compound, symmetry, system, method, calculated bandgap energy [eV], expt.
Hf2Ta3C5, R-3m, +1% uniaxial strain along [1-100], PW91, 0.00, -
hexagonal RbSn₂AsBr₂, P6̄m2, "[11̄00], [112̄0] shear strain component = +2.25%", DFT (PBE), 0.00, -
cubic K₂TaCl₆, Fm3̄m, "ε_[110] = +1%, uniaxial", DFT (r2SCAN), 0.00, -
MgCu2-type LuAl₂, -, +1.5% (001) biaxial strain, DFT (PBEsol), 0.00, "unstrained LuAl2 (C15 (Cu2Mg type), Fd-3m): band gap = 0 eV (a metal, no gap)"
cubic RbSnBr₃, Pm3̄m, -, GW (G0W0 from PBE), 1.25, -
triclinic Be₂ZnCd₃O₆, P1, -, DFT (PBEsol), 0.67, -
rocksalt InN, -, "[110], [001] shear strain component = +0.75%", DFT (PBEsol), 0.00, unstrained InN (P63mc): band gap = 0.7 eV (approximate)
tetragonal Pb₂ZrTiO₆, P4mm, -, hybrid DFT (HSE06), 2.94, -
rhombohedral InGaAl₂O₆, R3, -3.6% (0001) biaxial strain, HSE06@PBE, 5.10, -
rhombohedral Li₂TaNbO₆, R3̄, "ε_[11̄00] = +2%, uniaxial", DFT (PBEsol), 2.80, -
V₂S₂SeTe, -, sheet, DFT (LDA), 0.00, -
tetragonal WO₃, P4/nmm, -3% (110) biaxial strain, HSE06@PBE, 2.22, unstrained WO3 (P21/c): band gap = 2.8 eV (approximate)
monoclinic AlB₄N₃As₂, Cm, -, r2SCAN+rVV10, 0.89, -
orthorhombic GaInAsSb, Pmm2, -, PBEsol+D3(BJ), 0.00, -
tetragonal BaCaLuAsO₆, P4₂/mmc, +1% (001) biaxial strain, DFT (PBE), 2.93, -
orthorhombic ZrVO₄, Pmc2₁, treated as non-magnetic, DFT (PBEsol), 0.00, -
In2PAs, P3m1, -, hybrid DFT (HSE06), 0.43, -
SnSiC2, P-4m2, -, DFT (PBE), 1.14, -
SnSi3O8, Fmm2, on the lattice of GeSi3O8, DFT (r2SCAN), 4.07, -
orthorhombic AgCuZrS₃, Cmcm, -, LAK, 0.89, -
trigonal TaVMo, P3m1, -, optB88-vdW, 0.00, -
tetragonal CuInGeSe₄, I4̄, +2% (001) biaxial strain, DFT (r2SCAN), 1.10, unstrained CuInGeSe4 (tetragonal): band gap = 1.26 eV
tetragonal Al₃PAs₂, I4̄m2, -, HSE06@PBE, 2.11, -
tetragonal Ba₂TiSnO₆, P4/mmm, "ε_[110] = +4.5%, uniaxial", hybrid DFT (HSE06), 3.11, -
monoclinic InSe, -, -, PBE+D3(BJ), 0.55, InSe (phase not stated): band gap = 1.26 eV
ZrCl4, P2/c, +1.2% uniaxial strain along [100], PBE+D3(BJ), 3.57, -
rocksalt LiCl, -, +4.5% (110) biaxial strain, DFT (r2SCAN), 6.67, unstrained LiCl (Fm-3m): band gap = 9.33 eV
cubic CaIn, Pm3̄m, "ε_[111] = -1%, uniaxial", PW91, 0.00, -
tetragonal Sr₂ZrHfO₆, P4/mcc, -, mBJ, 5.02, -
trigonal Ge₂SbInTe₅, P3m1, "P3m1 ordering, 30% unlike pairs", r2SCAN+rVV10, 0.00, -
rhombohedral YAlO₃, R3̄c, -, HSE06@PBE, 6.98, -
monoclinic W₂NbMoGe₂Si₆, Pm, -1% (001) biaxial strain, r2SCAN+rVV10, 0.00, -